1. Si(100)-(2×1) with every dimer capped by one OH and one H, the OH groups aligned on one side of the row, surface Si atom (bonded to H and 2 Si, and to C of the adsorbate; 1.4 Å below the adsorbate-free surface's top heavy atom) beside reacted CO (inserted into a surface Si-Si bond), adsorbate coverage of 0.85 per nm²: r²SCAN ΔSCF on r²SCAN+rVV10 geometries (remark: other products may be lower) Si 2p3/2 BE (vs. E$_{vac}$ of the adsorbate-free surface, one-point calibration to experiment) 103.92 eV, Si 2p3/2 relative binding energy (substrate line set to zero) 0.35 eV, ΔBE_initial(Si 2p3/2) vs. substrate peak -0.05 eV, final-state component of the Si 2p3/2 CLS (referenced to the substrate line) 0.40 eV
2. amorphous Si3N4 with 4.3 NH2 and 4.3 NH per nm²: r²SCAN ΔSCF on r²SCAN+rVV10 geometries (remark: its lab check passed, but had no case like this; one small patch, and a learned potential made the glass; the surface is metastable, as it has a lower form) Si 2p3/2 binding energy (interior line, about 5 Å deep, referenced to the vacuum level, calibrated to one measured line) 105.23 eV, N 1s binding energy (interior line, about 5 Å deep, referenced to the vacuum level, calibrated to one measured line) 401.02 eV
3. dried amorphous SiO2, with strained, exposed Si and 1.4 free OH per nm², surface Si atom (bonded to 3 O, and to F of the adsorbate; 1.2 Å below the adsorbate-free surface's top heavy atom) beside reacted F2 (split into 2 × F (on Si)), coverage 0.69 per nm²: HSE06 ΔSCF on r²SCAN+rVV10 geometries (remark: its lab check passed, but had no case like this; one small patch, and a learned potential made the glass; the surface is metastable, as it has a lower form; other products may be lower) Si 2p3/2 BE (vs. E$_{vac}$ of the adsorbate-free surface, one-point calibration to experiment) 109.31 eV, Si 2p3/2 relative binding energy (substrate line set to zero) 0.46 eV
4. clean NiSi(010) slab (Miller indices referred to the Pnma cell with b shortest), surface Si atom (bonded to 4 Ni and Si, and to O of the adsorbate; level with the adsorbate-free surface's top heavy atom) beside intact adsorbed iPrOH, adsorbate coverage of 0.89 per nm²: r²SCAN ΔSCF on r²SCAN+rVV10 geometries (remark: its lab check passed, but had no case like this; the thin slab distorts; the surface is metastable, as it has a lower form) Si 2p3/2 binding energy (referenced to the Fermi level, calibrated to one measured line) 100.03 eV, Si 2p3/2 relative binding energy (substrate line set to zero) 0.46 eV, ΔBE_initial(Si 2p3/2) vs. substrate peak 0.35 eV, final-state component of the Si 2p3/2 CLS (referenced to the substrate line) 0.11 eV
5. p(2×2) asymmetric-dimer phase of clean Si$_{0.5}$Ge$_{0.5}$(100), surface Si atom (bonded to 2 Si and Ge, and to I of the adsorbate; 0.6 Å below the adsorbate-free surface's top heavy atom) beside reacted SiH2I2 (split into H2ISi (on Ge and Si) and I (on Si)), adsorbate coverage of 0.82 per nm²: PBEsol ΔSCF on r²SCAN+rVV10 geometries (remark: its lab check passed, but had no case like this; one random arrangement of the alloy; other products may be lower) Si 2p3/2 BE (vs. E$_{vac}$ of the adsorbate-free surface, one-point calibration to experiment) 104.89 eV, Si 2p3/2 relative binding energy (substrate line set to zero) 0.60 eV
6. clean Si-Co-Si trilayer-terminated CoSi$_2$(111), surface Si atom (bonded to 3 Co and Si, and to N of the adsorbate; 0.1 Å above the adsorbate-free surface's top heavy atom) beside reacted SiH(NMe2)3 (split into C6H18N3Si (on Co and Si) and H (on Co)), adsorbate coverage of 0.91 per nm²: RPBE ΔSCF on r²SCAN+rVV10 geometries (remark: its lab check passed, but had no case like this; other products may be lower) Si 2p3/2 binding energy (referenced to the Fermi level, calibrated to one measured line) 99.66 eV, Si 2p3/2 relative binding energy (substrate line set to zero) 0.17 eV
7. 0.25 ML O(hcp)/Ru(0001)-(2×2), Si atom (in C4H12N2Si; bonded to 2 N, and to O and Ru of the surface) of reacted SiH2(NMe2)2 (split into C4H12N2Si (on O and Ru) and 2 × H (on Ru)), adsorbate coverage of 0.99 per nm²: RPBE ΔSCF on r²SCAN+rVV10 geometries (remark: its lab check passed, but had no case like this; other products may be lower) Si 2p3/2 binding energy (referenced to the Fermi level, calibrated to one measured line) 100.45 eV
8. bare, unpassivated (001) surface of the C54 polymorph of TiSi$_2$, Si atom (in SiH3; bonded to 3 H, and to 2 Si and 2 Ti of the surface) of reacted Si2H6 (split into 2 × SiH3 (on Si and Ti)), adsorbate coverage of 0.64 per nm²: RPBE ΔSCF on r²SCAN+rVV10 geometries (remark: its lab check passed, but had no case like this; the thin slab distorts; the surface is metastable, as it has a lower form; other products may be lower) Si 2p3/2 binding energy (referenced to the Fermi level, calibrated to one measured line) 100.18 eV, Si 2p3/2 relative binding energy (substrate line set to zero) 1.10 eV
9. 4H-SiC(0001):H (one H on every first-layer Si), surface Si atom (bonded to 3 C, and to Hf of the adsorbate; 0.2 Å above the adsorbate-free surface's top heavy atom) beside the adsorbed product of the step Si-H* + Hf(NMe2)4 → Si-Hf(NMe2)3* + HNMe2, adsorbate coverage of 1.02 per nm²: PBEsol ΔSCF on r²SCAN+rVV10 geometries (remark: its lab check passed, but had no case like this; the product may have lower forms) Si 2p3/2 BE (vs. E$_{vac}$ of the adsorbate-free surface, one-point calibration to experiment) 104.82 eV, Si 2p3/2 relative binding energy (substrate line set to zero) -0.76 eV
10. clean monoclinic HfO$_2$(001) surface, Si atom (in SiH3; bonded to 3 H, and to O of the surface) of reacted SiH4 (split into SiH3 (on Hf and O) and H (on Hf)), adsorbate coverage of 0.95 per nm²: PBEsol ΔSCF on r²SCAN+rVV10 geometries (remark: its lab check passed, but had no case like this; the surface is metastable, as it has a lower form; other products may be lower) Si 2p3/2 BE (vs. E$_{vac}$ of the adsorbate-free surface, one-point calibration to experiment) 107.42 eV